Compound & Case & Theory & Remark & Electron SBH at the interface on the tail side of the polarization vector [eV] & Conduction-band offset from the electrode Fermi level (P toward the interface) [eV] & p-type Schottky barrier with polarisation pointing away from the interface [eV] & Hole Schottky barrier height with polarization pointing toward the interface [eV] \\
\hline
Ru(0001)/w-AlN(0001)/Ru(0001) junction in short circuit & 16 cation planes thick, hcp Ru strained to fit the film, abrupt single-domain model & TASK on r2SCAN+rVV10 geometries & the same calculation in HSE06 missed its lab check; sensitive to the k-mesh & 3.90 & 4.00 & 2.11 & 2.01 \\